Task: estimate the r2SCAN with HSE06 band edges result for a nickel dopant on an aluminum site (Ni_Al) in InAlP2 (space group P-4m2, tetragonal) (optimal growth conditions for doping, Ni at -0.66 eV and Al at -1.19 eV on a chemical-potential scale where the pure elements are 0) (remark: not checked against measurements).
Answer: defect formation energy at the valence band maximum (q = +1) 1.66 eV, defect formation energy at the valence band maximum (q = 0) 1.86 eV, defect formation energy at the valence band maximum (q = -1) 2.57 eV, defect formation energy at the valence band maximum (q = -2) 4.31 eV and formation energy ΔE_f with the Fermi level at the center of the bandgap 1.43 eV